Calculated properties

Calculations on a Ga atom (bonded to 4 O; 3.02 Å from the defect) at interstitial H (charge +1; as a hydroxyl; nearest metals Zn at 2.3 Å, Zn at 2.4 Å, Zn at 2.5 Å, Zn at 2.7 Å and Zn at 3.0 Å) in amorphous Ga-Zn mixed oxide with a molar Ga-to-Zn ratio of 1:5 with LAK on r2SCAN geometries (remark: such values missed their lab check; a learned potential made the glass) yield a quadrupole coupling C_Q of ⁷¹Ga of -20.4 MHz. Calculations on a Ga atom (bonded to 4 O; 2.35 Å from the defect) at interstitial H (charge -1; as a hydroxyl; nearest metals Ga at 2.4 Å, In at 2.6 Å, In at 2.7 Å, Zn at 3.3 Å and In at 3.6 Å) in amorphous oxide with a metal composition of In:Ga:Zn = 3:1:2 with HSE06 on r2SCAN geometries (remark: such values missed their lab check; a learned potential made the glass; it may ionize in a larger cell; metals trap two of the electrons, and in HSE06 such forms are almost never as stable as charge +1) yield a quadrupole coupling C_Q of ⁷¹Ga of -19.0 MHz. With LAK on r2SCAN geometries, we obtain for a Ga atom (bonded to 4 O; 2.30 Å from the defect) at interstitial H (charge -1; as a hydroxyl; nearest metals Ga at 2.3 Å, Zn at 2.5 Å, Ga at 2.7 Å, Ga at 2.8 Å and Zn at 3.0 Å) in low-density a-InGaZnO<sub>4</sub> model with ρ = 4.75 g·cm⁻³ (remark: such values missed their lab check; a learned potential made the glass; it may ionize in a larger cell; metals trap two of the electrons, and in HSE06 such forms are almost never as stable as charge +1; includes a lasting rearrangement of the glass) a quadrupole coupling C_Q of ⁷¹Ga of -14.0 MHz. Calculations on a Ga atom (bonded to 4 O; 3.33 Å from the defect) at interstitial H (charge +1; as a hydroxyl; nearest metals Ga at 2.3 Å, Zn at 2.4 Å, Zn at 2.7 Å, Zn at 2.7 Å and Ga at 3.2 Å) in amorphous oxide with a metal composition of In:Ga:Zn = 1:3:2 with HSE06 on r2SCAN geometries (remark: such values missed their lab check; a learned potential made the glass; the sign means little, as η is near 1) yield a quadrupole coupling C_Q of ⁷¹Ga of -17.0 MHz. Calculations on a Ga atom (neighbours O at 1.80, 1.86 and 1.89 Å; H at 1.63 Å; nearest metal Ga at 2.83 Å; 1.63 Å from the defect) at an O vacancy holding two H (charge 0; as two H on metals; the missing O was bonded to 1 In and 2 Ga; nearest metals Ga at 1.9 Å, Ga at 2.0 Å, In at 2.2 Å, In at 3.2 Å and Ga at 3.2 Å) in amorphous In-Ga oxide (In:Ga = 1:1) with HSE06 on r2SCAN geometries (remark: such values missed their lab check; a learned potential made the glass) yield a quadrupole coupling C_Q of ⁷¹Ga of -20.5 MHz and a field-gradient asymmetry η of 0.69. Calculations on a Ga atom (bonded to 5 O; 2.67 Å from the defect) at interstitial H (charge -1; as a hydroxyl; nearest metals Ga at 2.4 Å, Ga at 2.5 Å, In at 2.6 Å, Ga at 2.7 Å and In at 2.9 Å) in amorphous oxide with a metal composition of In:Ga:Zn = 1:4:1 with LAK on r2SCAN geometries (remark: such values missed their lab check; a learned potential made the glass; metals trap two of the electrons, and in HSE06 such forms are almost never as stable as charge +1; includes a lasting rearrangement of the glass) yield a quadrupole coupling C_Q of ⁷¹Ga of 24.7 MHz. With LAK on r2SCAN geometries, we obtain for a Ga atom (bonded to 5 O; 3.02 Å from the defect) at interstitial H (charge +1; as a hydroxyl; nearest metals Ga at 2.3 Å, Ga at 2.4 Å, Ga at 2.4 Å, Ga at 2.8 Å and Ga at 3.0 Å) in glassy Ga<sub>2</sub>O<sub>3</sub> (remark: such values missed their lab check; a learned potential made the glass; the sign means little, as η is near 1) a quadrupole coupling C_Q of ⁷¹Ga of 15.3 MHz. Calculations on a Ga atom (with a share of the trapped electrons; neighbours O at 1.84, 1.89 and 1.92 Å; nearest metal In at 2.57 Å; 2.71 Å from the defect) at interstitial H (charge -1; as a hydroxyl; nearest metals In at 2.6 Å, Ga at 2.7 Å, In at 2.7 Å, In at 3.1 Å and Zn at 3.2 Å) in amorphous oxide with a metal composition of In:Ga:Zn = 10:1:1 with DFT-r2SCAN (remark: such values missed their lab check; a learned potential made the glass; metals trap two of the electrons, and in HSE06 such forms are almost never as stable as charge +1; includes a lasting rearrangement of the glass) yield a quadrupole coupling C_Q of ⁷¹Ga of -18.8 MHz and a field-gradient asymmetry η of 0.65. With LAK on r2SCAN geometries, we obtain for a Ga atom (bonded to 5 O; to 4 O without the defect; 3.83 Å from the defect) at interstitial H (charge -1; as a hydroxyl; nearest metals Ga at 2.5 Å, In at 2.6 Å, Ga at 2.7 Å, In at 2.7 Å and In at 3.5 Å) in amorphous In-Ga mixed oxide with a molar In-to-Ga ratio of 1:2 (remark: such values missed their lab check; a learned potential made the glass; metals trap two of the electrons, and in HSE06 such forms are almost never as stable as charge +1; includes a lasting rearrangement of the glass) a quadrupole coupling C_Q of ⁷¹Ga of 11.5 MHz. With LAK on r2SCAN geometries, we obtain for a Ga atom (bonded to 4 O at 1.79 to 1.91 Å) in amorphous oxide with a metal composition of In:Ga:Zn = 1:1:4 (defect-free, melt-quenched sample 1) (remark: such values missed their lab check; a learned potential made the glass) a quadrupole coupling C_Q of ⁷¹Ga of -25.6 MHz. With HSE06 on r2SCAN geometries, we obtain for a Ga atom (bonded to 4 O at 1.81 to 1.86 Å) in amorphous oxide with a metal composition of In:Ga:Zn = 4:2:3 (defect-free, melt-quenched sample 2) (remark: such values missed their lab check; a learned potential made the glass) a quadrupole coupling C_Q of ⁷¹Ga of -14.8 MHz. Calculations on a Ga atom (bonded to 5 O; to 4 O without the defect; 3.61 Å from the defect) at interstitial H (charge +1; as a hydroxyl; nearest metals Ga at 2.4 Å, Ga at 2.5 Å, Ga at 2.8 Å, Ga at 2.8 Å and In at 3.2 Å) in amorphous oxide with a metal composition of In:Ga:Zn = 2:3:1 with LAK on r2SCAN geometries (remark: such values missed their lab check; a learned potential made the glass) yield a quadrupole coupling C_Q of ⁷¹Ga of -23.7 MHz. With HSE06 on r2SCAN geometries, we obtain for a Ga atom (bonded to 5 O at 1.82 to 2.17 Å) in amorphous Ga-Zn mixed oxide with a molar Ga-to-Zn ratio of 5:1 (defect-free, melt-quenched sample 1) (remark: such values missed their lab check; a learned potential made the glass) a quadrupole coupling C_Q of ⁷¹Ga of -18.2 MHz. Calculations on a Ga atom (bonded to 4 O at 1.84 to 1.87 Å) (the higher in coupling of 2 such) in amorphous In-Ga-Zn oxide (In:Ga:Zn = 2:2:1) (defect-free, quenched sample 5) with HSE06 on r2SCAN geometries (remark: such values missed their lab check; a learned potential made the glass) yield a quadrupole coupling C_Q of ⁷¹Ga of 10.0 MHz. Calculations on a Ga atom (bonded to 4 O; 2.77 Å from the defect) at an O vacancy (charge +2; the missing O was bonded to 1 Ga and 3 Zn; nearest metals Zn at 1.9 Å, Zn at 2.4 Å, Ga at 2.8 Å, Zn at 3.0 Å and Zn at 3.1 Å) in amorphous oxide with a metal composition of In:Ga:Zn = 1:3:6 with LAK on r2SCAN geometries (remark: such values missed their lab check; a learned potential made the glass; the sign means little, as η is near 1) yield a quadrupole coupling C_Q of ⁷¹Ga of -10.4 MHz. With LAK on r2SCAN geometries, we obtain for a Ga atom (bonded to 4 O; 3.47 Å from the defect) at an O vacancy (charge 0; the missing O was bonded to 3 Ga; nearest metals Ga at 1.5 Å, Ga at 1.6 Å, Ga at 2.2 Å, Ga at 3.5 Å and Ga at 3.9 Å) in amorphous In-Ga mixed oxide with a molar In-to-Ga ratio of 1:5 (remark: such values missed their lab check; a learned potential made the glass; the sign means little, as η is near 1) a quadrupole coupling C_Q of ⁷¹Ga of -19.4 MHz.